Computed values

compound; system; theory; remark; ¹¹⁵In NMR quadrupolar coupling parameter C_Q [MHz]
amorphous InGaZnO₄; "In atom (bonded to 6 O; 3.10 Å from the defect) at interstitial H (charge +1; as a hydroxyl; nearest metals Ga at 2.4 Å, Zn at 2.5 Å, In at 2.7 Å, Ga at 2.8 Å and In at 3.1 Å)"; LAK on r2SCAN geometries; "such values missed their lab check, which had only other elements; a learned potential made the glass"; -238
amorphous In₂O₃; "In atom (bonded to 6 O and 1 H; to 6 O without the defect; 2.02 Å from the defect) at interstitial H (charge -1; as H on metal; nearest metals In at 1.8 Å, In at 2.0 Å, In at 2.2 Å, In at 3.0 Å and In at 3.4 Å)"; LAK on r2SCAN geometries; "such values missed their lab check, which had only other elements; a learned potential made the glass; usually not the lowest form at this charge; includes a lasting rearrangement of the glass"; -249
amorphous 3:1:2 indium-gallium-zinc oxide; In atom (bonded to 6 O at 2.12 to 2.34 Å), sample 4, generated by quenching, no defect introduced; HSE06 on r2SCAN geometries; "such values missed their lab check, which had only other elements; a learned potential made the glass"; -171
amorphous In-Ga-Zn oxide (In:Ga:Zn = 5:1:3); "In atom (bonded to 6 O; to 5 O without the defect; 2.72 Å from the defect) at interstitial H (charge -1; as a hydroxyl; nearest metals Zn at 2.4 Å, Zn at 2.4 Å, In at 2.7 Å, In at 2.7 Å and Ga at 2.7 Å)"; LAK on r2SCAN geometries; "such values missed their lab check, which had only other elements; a learned potential made the glass; it may ionize in a larger cell; metals trap two of the electrons, and in HSE06 such forms are almost never as stable as charge +1; the sign means little, as η is near 1"; 192
amorphous 1:1:2 indium-gallium-zinc oxide; "In atom (bonded to 5 O; 3.77 Å from the defect) at an O vacancy (charge +2; the missing O was bonded to 1 Ga and 2 Zn; nearest metals Zn at 1.9 Å, Zn at 2.1 Å, Ga at 2.6 Å, Ga at 3.1 Å and Zn at 3.2 Å)"; LAK on r2SCAN geometries; "such values missed their lab check, which had only other elements; a learned potential made the glass"; -216
amorphous 10:1:1 indium-gallium-zinc oxide; In atom (bonded to 6 O at 2.14 to 2.36 Å), sample 2, generated by quenching, no defect introduced; r2SCAN with semicore states; "such values missed their lab check, which had only other elements; a learned potential made the glass"; 200
amorphous 2:1:1 indium-gallium-zinc oxide; "In atom (bonded to 5 O; 3.61 Å from the defect) at an O vacancy (charge 0; the missing O was bonded to 4 In; nearest metals In at 1.7 Å, In at 1.9 Å, In at 2.4 Å, In at 2.7 Å and In at 3.6 Å)"; HSE06 on r2SCAN geometries; "such values missed their lab check, which had only other elements; a learned potential made the glass"; 173